Crystal & Case & Method & Result \\
\hline
the reaction Ni(CH3N(CH3)CH2C(CH3)O)* → Ni* + CH3N(CH3)CH2C(CH3)O* on Al/Ni-terminated NiAl(110) & - & harmonic transition-state theory on RPBE//rev-vdW-DF2 & log10 of the forward rate constant in s⁻¹ at 200 °C -4.0; log10 of the forward rate constant in s⁻¹ at 300 °C -1.3; log10 of the forward rate constant in s⁻¹ at 400 °C 0.6; log10 of the backward rate constant in site⁻¹ s⁻¹ at 300 °C and unit coverages 6.9 \\
HfO$_2$:Lu (Pca2₁, 12.5% cation-site substitution, 3.12% of O sites vacant for charge balance) & 0 GPa, Hf$_{28}$Lu$_4$O$_{62}$ quasirandom supercell, single configuration & r²SCAN+rVV10 & average Born effective charge of Lu 3.85 e; average Born effective charge of Hf 5.13 e; average Born effective charge of O -2.57 e \\